| crystal | space group | functional | result |
|---|---|---|---|
| Rb3TlCr2O8 | No. 164 | DFT-r2SCAN | 3d-projected electron count per Cr site in the occupied bands 3.9; occupied Cr 3d band centre relative to the VBM -3.71 eV; 2p-projected electron count per O site in the occupied bands 4.8; occupied O 2p band centre relative to the VBM -2.14 eV |
| Nb2InB | P63/mmc | DFT-r2SCAN | 4d-projected electron count per Nb site in the occupied bands 4.1; occupied Nb 4d band center relative to the Fermi level -2.39 eV; 5s-projected electron count per In site in the occupied bands 1.1; occupied In 5s band center relative to the Fermi level -5.43 eV; 5p-projected electron count per In site in the occupied bands 2.1; occupied In 5p band center relative to the Fermi level -2.74 eV |
| CoRh5Al6 | Immm | DFT-r2SCAN | 3d-projected electron count per Co site in the occupied bands 8.0; occupied Co 3d band center relative to the Fermi level -2.21 eV; 4d-projected electron count per Rh site in the occupied bands 8.5; occupied Rh 4d band center relative to the Fermi level -3.52 eV; 3p-projected electron count per Al site in the occupied bands 2.1; occupied Al 3p band center relative to the Fermi level -4.69 eV |
| TlCr3V2S8 | No. 8 | DFT-r2SCAN | 6s-projected electron count per Tl site in the occupied bands 1.9; occupied Tl 6s band centre relative to the VBM -5.04 eV; 6p-projected electron count per Tl site in the occupied bands 0.9; 3d-projected electron count per Cr site in the occupied bands 4.7; occupied Cr 3d band centre relative to the VBM -2.62 eV; 3d-projected electron count per V site in the occupied bands 3.7 |
| KScGeSe3 | No. 11 | r2SCAN+rVV10 | 4p-projected electron count per Se site in the occupied bands 4.7; occupied Se 4p band centre relative to the VBM -2.63 eV |
| Zn2SnSiAs4 | No. 82 | DFT-r2SCAN | 3d-projected electron count per Zn site in the occupied bands 10; occupied Zn 3d band centre relative to the VBM -6.94 eV; 5s-projected electron count per Sn site in the occupied bands 1.3; occupied Sn 5s band centre relative to the VBM -8.03 eV; 5p-projected electron count per Sn site in the occupied bands 2.2; 3p-projected electron count per Si site in the occupied bands 2.4 |
| LaZr5 | No. 187 | DFT-r2SCAN | 5d-projected electron count per La site in the occupied bands 2.6; occupied La 5d band center relative to the Fermi level -1.18 eV; 4f-projected electron count per La site in the occupied bands 0.2; occupied La 4f band center relative to the Fermi level -0.65 eV; 4d-projected electron count per Zr site in the occupied bands 3.0; occupied Zr 4d band center relative to the Fermi level -1.40 eV |
| Ni3VTe2Se2 | No. 35 | DFT-r2SCAN | 3d-projected electron count per Ni site in the occupied bands 8.8; occupied Ni 3d band center relative to the Fermi level -1.81 eV; 3d-projected electron count per V site in the occupied bands 4.0; occupied V 3d band center relative to the Fermi level -2.03 eV; 5s-projected electron count per Te site in the occupied bands 1.8; occupied Te 5s band center relative to the Fermi level -11.72 eV |
| CoSCl | No. 12 | r2SCAN+rVV10 | 3d-projected electron count per Co site in the occupied bands 7.6; occupied Co 3d band centre relative to the VBM -1.53 eV; 3p-projected electron count per S site in the occupied bands 4.3; occupied S 3p band centre relative to the VBM -3.38 eV; 3p-projected electron count per Cl site in the occupied bands 5.4; occupied Cl 3p band centre relative to the VBM -4.21 eV |
| C12H30N4O4 | P-1 | r2SCAN+rVV10 | 2p-projected electron count per C site in the occupied bands 2.8; occupied C 2p band centre relative to the VBM -3.97 eV; 1s-projected electron count per H site in the occupied bands 0.7; occupied H 1s band centre relative to the VBM -4.78 eV; 2p-projected electron count per O site in the occupied bands 4.8; occupied O 2p band centre relative to the VBM -2.86 eV |
| C13H18BF4NO2 | P21 | r2SCAN+rVV10 | 2p-projected electron count per O site in the occupied bands 4.4; occupied O 2p band centre relative to the VBM -3.59 eV; 2p-projected electron count per N site in the occupied bands 3.8; occupied N 2p band centre relative to the VBM -7.76 eV; 2p-projected electron count per F site in the occupied bands 5.6; occupied F 2p band centre relative to the VBM -4.42 eV |
| Ca5Zr3F22 | No. 18 | DFT-r2SCAN | 4d-projected electron count per Zr site in the occupied bands 1.4; occupied Zr 4d band centre relative to the VBM -3.26 eV; 2p-projected electron count per F site in the occupied bands 5.7; occupied F 2p band centre relative to the VBM -1.76 eV |